rev-vdW-DF2 predicts that gaseous Cu(hfac)2 (derived from the crystal (space group P-1, 1 formula unit per primitive cell)) has a harmonic frequency of the softest vibrational mode of 4 cm⁻¹.